DFT results

Si, vacancy–In defect pair (V_Si–In_Si), charge 0, spin 1/2, about C2h symmetry, nucleus: In with 6 Si at 2.85 to 2.87 Å, part of the defect, 2.85 Å from the atom with the most spin / HSE06 (remark: sensitive to the k-mesh; the isotropic part lacks core polarization) / principal ¹¹⁵In hyperfine value (smallest in size) -371 MHz / principal ¹¹⁵In hyperfine value (middle in size) -379 MHz / principal ¹¹⁵In hyperfine value (largest in size) -388 MHz
amorphous In-Ga-Zn-O (In:Ga:Zn = 1:2:1), O atom (neighbours Ga at 1.83 Å (which has 4 O), Ga at 1.85 Å (4 O), Zn at 1.99 Å (4 O); 3.11 Å from the defect) at an O vacancy (charge +2; the missing O was bonded to 3 Ga; nearest metals Ga at 2.5 Å, Ga at 2.6 Å, Ga at 2.8 Å, Zn at 3.5 Å and Ga at 3.6 Å) / LAK on r²SCAN geometries (remark: such values missed their lab check; a learned potential made the glass; includes a lasting rearrangement of the glass) / quadrupole coupling C_Q of ¹⁷O 4.97 MHz / field-gradient asymmetry η 0.36
underdense amorphous InGaZnO4 of density 5.53 g/cm³, Zn atom (bonded to 4 O; 3.43 Å from the defect) at an O vacancy (charge +2; the missing O was bonded to 1 In, 1 Ga and 1 Zn; nearest metals Ga at 1.8 Å, Zn at 1.8 Å, In at 2.2 Å, Zn at 2.8 Å and Zn at 3.3 Å) / LAK on r²SCAN geometries (remark: such values missed their lab check; a learned potential made the glass) / quadrupole coupling C_Q of ⁶⁷Zn 34.1 MHz
polar orthorhombic (Pca21) ZrO2 with Ti on 6.25% of the cation sites, (111) film at +2% biaxial strain, one quasi-random Zr30Ti2O64 cell, uniform polarization reversal through the tetragonal structure / r²SCAN (remark: not checked against measurements) / switching barrier 29.8 meV per formula unit / energy of the reversed state relative to the start, with the dopants left in place 10.0 meV per formula unit / spontaneous polarization (half the charge switched along c) 41.1 μC/cm²